DFT results

With PBEsol, we obtain for Mn/Ir(110) (single adatom) a distance to the nearest Ir atom (at the easiest hop's saddle) of 2.40 Å, a height above the clean surface's outermost atom (at the easiest hop's saddle) of 1.34 Å, a Bader charge (at the easiest hop's saddle) of 0.72 e and a magnitude of its Hirshfeld spin moment (at the easiest hop's saddle) of 4.04 μB.